DFT results

ordered In0.75Ga0.25N in P-4m2 by r2SCAN => mean atomic volume 14.5 Å³/atom
Cs4K2Rb2S3Se in Fmm2 by PBEsol => mean atomic volume 40.5 Å³/atom